Computed values

* interstitial H in amorphous In-Sn-Zn-O with an In:Sn:Zn atomic ratio of 4:1:1, simulation cell of 150 atoms, sample ID 2, Fermi level at the conduction band bottom, energies vs. ½H2: hybrid DFT (HSE06) (remark: a learned potential made the glass; not checked against measurements) formation energy at the most stable site (charge +1) -1.59 eV, formation energy at the most stable site (charge -1, counting only the hydride at -1) 0.99 eV
* interstitial H in amorphous In-Sn oxide (In:Sn = 9:1), 153-atom sample no. 1, Fermi level at the conduction band minimum, against ½H2: HISS (remark: a learned potential made the glass; not checked against measurements; includes a lasting rearrangement of the glass) formation energy at the most stable site (charge -1, as a hydroxyl beside two trapped electrons) 0.35 eV